First-principles data

r2SCAN predicts that the 189Os Mössbauer spectrum of KOsF6 in R-3 has an Os quadrupole coupling constant of -2.34 mm/s, an electric field gradient (EFG) V$_{zz}$ at osmium nuclei of -3.29 ×10²¹ V/m² and a η$_Q$(Os) of 0.00.
r2SCAN gives the Mössbauer hyperfine parameters of 189Os in tetragonal Os$_2$GdLaP$_2$O$_2$ in P4mm an Os quadrupole coupling constant of 16.43 mm/s, an electric field gradient (EFG) V$_{zz}$ at osmium nuclei of 23.1 ×10²¹ V/m² and a η$_Q$(Os) of 0.04.
r2SCAN predicts that the Mössbauer hyperfine parameters of 189Os in monoclinic OsK$_3$Br$_2$F$_6$ in C2/m has an Os quadrupole coupling constant of -4.51 mm/s, an electric field gradient (EFG) V$_{zz}$ at osmium nuclei of -6.34 ×10²¹ V/m² and a η$_Q$(Os) of 0.95.
r2SCAN gives the 189Os Mössbauer spectrum of HfTi4Os in C2/m an Os quadrupole coupling constant of -5.69 mm/s, an electric field gradient (EFG) V$_{zz}$ at osmium nuclei of -7.99 ×10²¹ V/m² and a η$_Q$(Os) of 0.44.
r2SCAN predicts that the 189Os Mössbauer spectrum of K3BiOs2O9 in P-3m1 has an Os quadrupole coupling constant of -2.50 mm/s, an electric field gradient (EFG) V$_{zz}$ at osmium nuclei of -3.52 ×10²¹ V/m² and a η$_Q$(Os) of 0.00.
r2SCAN gives the Mössbauer hyperfine parameters of 189Os in orthorhombic OsCe$_2$N$_3$ in Immm an Os quadrupole coupling constant of -26.51 mm/s, an electric field gradient (EFG) V$_{zz}$ at osmium nuclei of -37.2 ×10²¹ V/m² and a η$_Q$(Os) of 0.77.
r2SCAN predicts that the Mössbauer hyperfine parameters of 189Os in monoclinic OsY$_2$LiO$_6$ in P2$_1$/c has an Os quadrupole coupling constant of 2.37 mm/s and an electric field gradient (EFG) V$_{zz}$ at osmium nuclei of 3.33 ×10²¹ V/m².
r2SCAN gives the Mössbauer hyperfine parameters of 189Os in rhombohedral OsAgCa$_2$O$_6$ in R3 an Os quadrupole coupling constant of 6.95 mm/s, an electric field gradient (EFG) V$_{zz}$ at osmium nuclei of 9.75 ×10²¹ V/m² and a η$_Q$(Os) of 0.00.
r2SCAN predicts that the Mössbauer hyperfine parameters of 189Os in monoclinic Os$_2$LiRbO$_8$ in C2/m has an Os quadrupole coupling constant of -7.00 mm/s, an electric field gradient (EFG) V$_{zz}$ at osmium nuclei of -9.83 ×10²¹ V/m² and a η$_Q$(Os) of 0.38.
r2SCAN gives the 189Os Mössbauer spectrum of Cs3RbOs2O8 in P-3m1 an Os quadrupole coupling constant of -1.48 mm/s, an electric field gradient (EFG) V$_{zz}$ at osmium nuclei of -2.08 ×10²¹ V/m² and a η$_Q$(Os) of 0.01.
r2SCAN gives the Mössbauer hyperfine parameters of 189Os in rhombohedral OsSr$_3$LiO$_6$ in R$\bar{3}$c an Os quadrupole coupling constant of -2.19 mm/s, an electric field gradient (EFG) V$_{zz}$ at osmium nuclei of -3.08 ×10²¹ V/m² and a η$_Q$(Os) of 0.00.
r2SCAN gives the Mössbauer hyperfine parameters of 189Os in tetragonal OsCs$_4$O$_4$ in I4/m an Os quadrupole coupling constant of 20.80 mm/s, an electric field gradient (EFG) V$_{zz}$ at osmium nuclei of 29.2 ×10²¹ V/m² and a η$_Q$(Os) of 0.00.
r2SCAN gives the Mössbauer hyperfine parameters of 189Os in hexagonal Os$_2$Mg$_4$NaH$_{13}$ in P6$_3$/mmc an Os quadrupole coupling constant of 1.19 mm/s, an electric field gradient (EFG) V$_{zz}$ at osmium nuclei of 1.67 ×10²¹ V/m² and a η$_Q$(Os) of 0.00.
r2SCAN+rVV10 gives the Mössbauer hyperfine parameters of 189Os in monoclinic OsCuTlCl$_6$ in C2 an Os quadrupole coupling constant of -19.99 mm/s, an electric field gradient (EFG) V$_{zz}$ at osmium nuclei of -28.1 ×10²¹ V/m² and a η$_Q$(Os) of 0.01.
r2SCAN predicts that the 189Os Mössbauer spectrum of BaOsO3 in Pm-3m has an Os quadrupole coupling constant of -1.45 mm/s.
r2SCAN gives the Mössbauer hyperfine parameters of 189Os in rhombohedral OsHgCa$_2$O$_6$ in R3 an Os quadrupole coupling constant of -15.47 mm/s, an electric field gradient (EFG) V$_{zz}$ at osmium nuclei of -21.7 ×10²¹ V/m² and a η$_Q$(Os) of 0.70.
r2SCAN predicts that the 189Os Mössbauer spectrum of GdCoOsSi2 in I-4m2 has an Os quadrupole coupling constant of 3.47 mm/s, an electric field gradient (EFG) V$_{zz}$ at osmium nuclei of 4.88 ×10²¹ V/m² and a η$_Q$(Os) of 0.01.
r2SCAN gives the 189Os Mössbauer spectrum of RbMnOsO6 in P312 an Os quadrupole coupling constant of -21.74 mm/s, an electric field gradient (EFG) V$_{zz}$ at osmium nuclei of -30.5 ×10²¹ V/m² and a η$_Q$(Os) of 0.19.
r2SCAN gives the Mössbauer hyperfine parameters of 189Os in pyrite-type osmium ditelluride an Os quadrupole coupling constant of -7.85 mm/s, an electric field gradient (EFG) V$_{zz}$ at osmium nuclei of -11.0 ×10²¹ V/m² and a η$_Q$(Os) of 0.00.
r2SCAN predicts that the Mössbauer hyperfine parameters of 189Os in rhombohedral OsRb$_6$F$_{12}$ in R$\bar{3}$ has an Os quadrupole coupling constant of 1.05 mm/s, an electric field gradient (EFG) V$_{zz}$ at osmium nuclei of 1.47 ×10²¹ V/m² and a η$_Q$(Os) of 0.00.
r2SCAN predicts that the Mössbauer hyperfine parameters of 189Os in monoclinic OsZnCa$_2$O$_6$ in P2$_1$/c has an Os quadrupole coupling constant of -9.52 mm/s, an electric field gradient (EFG) V$_{zz}$ at osmium nuclei of -13.4 ×10²¹ V/m² and a η$_Q$(Os) of 0.54.
r2SCAN predicts that the Mössbauer hyperfine parameters of 189Os in tetragonal OsRb$_4$O$_4$ in I4/m has an Os quadrupole coupling constant of 21.31 mm/s, an electric field gradient (EFG) V$_{zz}$ at osmium nuclei of 29.9 ×10²¹ V/m² and a η$_Q$(Os) of 0.00.
r2SCAN gives the 189Os Mössbauer spectrum of Ho2OsGe2 in C2/m an Os quadrupole coupling constant of 10.18 mm/s, an electric field gradient (EFG) V$_{zz}$ at osmium nuclei of 14.3 ×10²¹ V/m² and a η$_Q$(Os) of 0.63.
r2SCAN gives the 189Os Mössbauer spectrum of ZrTaOs in Imma an Os quadrupole coupling constant of 15.50 mm/s, an electric field gradient (EFG) V$_{zz}$ at osmium nuclei of 21.8 ×10²¹ V/m² and a η$_Q$(Os) of 0.90.